PET-OMAD-S (machine-learned potential) predicts that Ti5AlC2 (space group P-6m2) has a G_Hill of 78.63 GPa, a Young's modulus (Voigt–Reuss–Hill average) of 195.6 GPa, a single-crystal elastic constant C11 of 264.8 GPa, a single-crystal elastic constant C12 of 80.54 GPa, a single-crystal elastic constant C13 of 61.62 GPa and a single-crystal elastic constant C33 of 216.1 GPa.
PET-OMat-S (machine-learned potential) predicts that Mg3CdO4 (space group No. 65) has a G_Hill of 84.42 GPa, a Young's modulus (Voigt–Reuss–Hill average) of 211.8 GPa, a maximum zone-centre phonon frequency ω_max of the modelled cell of 553.4 1/cm, a Hill-averaged Poisson ratio of 0.255, a longitudinal acoustic velocity (polycrystalline average) of 7.299 km/s and a transverse acoustic velocity vT in polycrystalline form of 4.188 km/s.
SevenNet-0+D3(BJ) (machine-learned potential) predicts that C6H18B3Cl6N3Ge3 (space group No. 161) has a G_Hill of 6.65 GPa, a Young's modulus (Voigt–Reuss–Hill average) of 16.97 GPa, a single-crystal elastic constant C11 of 24.87 GPa, a single-crystal elastic constant C12 of 11.35 GPa, a single-crystal elastic constant C13 of 6.18 GPa and a single-crystal elastic constant C33 of 19.14 GPa.
r2SCAN gives AgGaS2 (space group P-4m2) a G_Hill of 22.18 GPa, a Young's modulus (Voigt–Reuss–Hill average) of 60.12 GPa, a single-crystal elastic constant C11 of 112.9 GPa, a single-crystal elastic constant C12 of 31.45 GPa and a single-crystal elastic constant C13 of 58.85 GPa. Measurements on AgGaS2 (I-42d) find a shear modulus of 19 GPa and a Young's modulus of 52 GPa.
PET-OMat-S (machine-learned potential) predicts that Lu2S2Te (space group Immm) has a G_Hill of 26.25 GPa, a Young's modulus (Voigt–Reuss–Hill average) of 66.89 GPa, a Hill-averaged Poisson ratio of 0.274, a longitudinal acoustic velocity (polycrystalline average) of 3.653 km/s, a transverse acoustic velocity vT in polycrystalline form of 2.037 km/s and a Debye temperature from elastic wave velocities of 221.2 K.
PET-MAD-S 1.6 (machine-learned potential) gives Fr2Pt2Br3Cl3 (space group No. 166) a G_Hill of 24.58 GPa, a Young's modulus (Voigt–Reuss–Hill average) of 64.06 GPa, a single-crystal elastic constant C11 of 86.21 GPa, a single-crystal elastic constant C12 of 36.14 GPa, a single-crystal elastic constant C13 of 40.87 GPa and a single-crystal elastic constant C33 of 79.42 GPa.
rev-vdW-DF2 gives SOI2 (space group No. 11) a G_Hill of 8.36 GPa, a Young's modulus (Voigt–Reuss–Hill average) of 19.94 GPa and a Hill-averaged Poisson ratio of 0.192.
SevenNet-0 (machine-learned potential) gives Zn2SnSe4 (space group No. 121) a G_Hill of 14.50 GPa, a Young's modulus (Voigt–Reuss–Hill average) of 37.40 GPa, a single-crystal elastic constant C11 of 40.40 GPa, a single-crystal elastic constant C12 of 21.85 GPa, a single-crystal elastic constant C13 of 24.44 GPa and a single-crystal elastic constant C33 of 44.78 GPa.